Calculations on gaseous OsO2 with ωB97M-V//PBE0-D3(BJ) yield an open-shell broken-symmetry singlet energy relative to the triplet of 22.4 kJ mol⁻¹.
Calculations on gaseous Ni(mmp)2 (mmp: 1-methoxy-2-methyl-2-propoxo) with PBE0-D3(BJ) yield an open-shell broken-symmetry singlet energy relative to the triplet of 24.9 kJ mol⁻¹.
Calculations on gaseous WOI2 with PBE0-D3(BJ) yield an energy of the broken-symmetry singlet relative to the triplet of 22.2 kJ/mol.
With ωB97M(2)//PBE0-D3(BJ), we obtain for gaseous Mo(OH)4 an open-shell broken-symmetry singlet energy relative to the triplet of 23.5 kJ mol⁻¹.
Calculations on gaseous Fe(PF3)3 with ωB97M-V//PBE0-D3(BJ) yield an open-shell broken-symmetry singlet energy relative to the triplet of 64.8 kJ mol⁻¹.
With ωB97M-V//PBE0-D3(BJ), we obtain for gaseous RhF (remark: spin-orbit coupling is treated only roughly; the program warned about an electronic state) an open-shell broken-symmetry singlet energy relative to the triplet of 18.3 kJ mol⁻¹.
With ωB97M(2)//PBE0-D3(BJ), we obtain for gaseous [MoF5]2 (remark: a ground state's spin is unsure) an open-shell broken-symmetry singlet energy relative to the triplet of 0.4 kJ mol⁻¹.
Calculations on gaseous Ru(iPr-fmd)2 (iPr-fmd: N,N'-diisopropylformamidinato) with r²SCAN-D4//PBE0-D3(BJ) yield an open-shell broken-symmetry singlet energy relative to the triplet of 24.3 kJ mol⁻¹.
Calculations on gaseous WCl4 with ωB97M-V//PBE0-D3(BJ) yield an open-shell broken-symmetry singlet energy relative to the triplet of 29.8 kJ mol⁻¹.
Calculations on gaseous Ni(EtCp)2 with PBE0-D3(BJ) yield an open-shell broken-symmetry singlet energy relative to the triplet of 38.6 kJ mol⁻¹.
Calculations on gaseous ReBr5 with r²SCAN-D4//PBE0-D3(BJ) yield an open-shell broken-symmetry singlet energy relative to the triplet of 26.5 kJ mol⁻¹.
Calculations on gaseous [V(NMe2)4]2 with r²SCAN-D4//PBE0-D3(BJ) (remark: a ground state's spin is unsure) yield an open-shell broken-symmetry singlet energy relative to the triplet of 0.0 kJ mol⁻¹.
Calculations on gaseous Ru(OAc)2 with r²SCAN-D4//PBE0-D3(BJ) yield an open-shell broken-symmetry singlet energy relative to the triplet of 33.4 kJ mol⁻¹.
With r²SCAN-D4//PBE0-D3(BJ), we obtain for gaseous Fe(PF3)4 an open-shell broken-symmetry singlet energy relative to the triplet of 38.0 kJ mol⁻¹.
With PBE0-D3(BJ), we obtain for gaseous [WBr5]2 (remark: a ground state's spin is unsure) an open-shell broken-symmetry singlet energy relative to the triplet of 1.1 kJ mol⁻¹.
With PBE0-D3(BJ), we obtain for gaseous VF3 an open-shell broken-symmetry singlet energy relative to the triplet of 33.6 kJ mol⁻¹.
With PBE0-D3(BJ), we obtain for gaseous MoCl4 an open-shell broken-symmetry singlet energy relative to the triplet of 34.4 kJ mol⁻¹.